DFT results

ωB97M-V//ωB97X-D3(BJ) gives the gas-phase dissociation Y(OH)(OEt)2⁻ → Y(OH)(OEt)⁻ + OEt (remark: not checked against measurements; a structure keeps a stray imaginary mode) a dissociation energy at 0 K of 4.28 eV. ωB97M-V//ωB97X-D3(BJ) predicts that the gas-phase dissociation WCl5(NMe3)⁺ → WCl5⁺ + NMe3 (remark: not checked against measurements; far from the other functionals) has a dissociation energy at 0 K of 1.73 eV. ωB97M-V//ωB97X-D3(BJ) gives the gas-phase dissociation YCl2(OtBu)⁻ → YCl2⁻ + OtBu (remark: not checked against measurements) a dissociation energy at 0 K of 4.60 eV. ωB97M-V//ωB97X-D3(BJ) gives the gas-phase dissociation ScH(NEtMe)2⁻ → Sc(NEtMe)2 + H⁻ (remark: not checked against measurements) a dissociation energy at 0 K of 2.73 eV. ωB97M-V//ωB97X-D3(BJ) predicts that the gas-phase dissociation TaCl4(hfac)⁺ → TaCl3(hfac) + Cl⁺ (hfac: hexafluoroacetylacetonato) (remark: not checked against measurements) has a dissociation energy at 0 K of 6.49 eV. ωB97M-V//ωB97X-D3(BJ) gives the gas-phase dissociation Sb(NEtMe)2(OH)⁻ → Sb(NEtMe)(OH) + NEtMe⁻ (remark: not checked against measurements; the ion is at best metastable) a dissociation energy at 0 K of 1.75 eV. ωB97M-V//ωB97X-D3(BJ) gives the gas-phase dissociation Ni(OH)(dmamp)⁻ → Ni(OH)⁻ + dmamp (dmamp: 1-dimethylamino-2-methyl-2-propoxo) (remark: not checked against measurements; a ground state's spin is unsure) a dissociation energy at 0 K of 4.08 eV. ωB97M-V//ωB97X-D3(BJ) gives the gas-phase dissociation Ti(OMe)4(AsH3)⁺ (in loosely held pieces) → Ti(OMe)3(AsH3) + OCH3⁺ (rearranged) (remark: not checked against measurements) a dissociation energy at 0 K of 3.95 eV.